DFT results

Li<sub>9</sub>WN<sub>5</sub> [I-4] by DD-RSH-CAM with spin-orbit coupling -> calculated excess of the least direct gap over the band gap by DD-RSH-CAM 0.12 eV